With PBEsol, we obtain for Br substituting for Se (site 1 of 2) in BeCdSe2 [Pmc21] (1 in 16) an energy of substitution of 1.5 eV.
Calculations on TiPdZnAl [F4̄3m] with r2SCAN yield an electronic density of states near the Fermi level (within about 0.4 eV) of 0.552 states/eV per atom.
Calculations on the (010) IrRhAl₄ surface [C2/m] (7.1 Å film) with HSE06 yield a work function φ of 4.5 eV.
Calculations on the (100) CuSn₂ surface [Pnma] (8.0 Å film) with SG4 yield a calculated bandgap energy of 0.0 eV.
Calculations on the (10-10) surface of MgLaPd2Ge2 [P-3m1] (7.5 Å film) with HSE06 yield an electronic density of states near the Fermi level (within about 0.2 eV) of 0.380 states/eV per atom.
With EAM (force field), we obtain for Pd₄Ni₄Pt [I4/mmm] a G_Hill of 52.60 GPa, an aggregate Young's modulus Y (VRH) of 143.3 GPa, a second-order elastic constant C11 of 259.6 GPa, a second-order elastic constant C12 of 107.5 GPa, a second-order elastic constant C13 of 154.8 GPa and a second-order elastic constant C33 of 204.8 GPa.
Calculations on a neutral Ga monovacancy in GaAl₃PSb₃ [R3m] (32-atom cell, from the pure elements) with r2SCAN yield a ΔEf of 3.4 eV.
Calculations on epsilon-Ni₃N with r²SCAN+rVV10 yield an electronic density of states near the Fermi level (within about 0.4 eV) of 0.652 states/eV per atom.
With SevenNet-l3i5 (machine-learned potential), we obtain for Y₅NiAu₄ [P4/mmm] a wavenumber of the lowest-lying optical phonon at the Brillouin zone centre (negative if imaginary) of 12.10 cm⁻¹.
With PBEsol, we obtain for the (010) RaSrCdSb₂ surface [Cmc2₁] (9.4 Å film) an EA of 2.1 eV.
Calculations on MgCd2Se3 [Cc] with r2SCAN yield a cell volume per atom of 28 Å³/atom.
Calculations on W₂RuIr [C2/m] with PET-OMAD-S (machine-learned potential) yield a bulk elastic modulus of 318 GPa.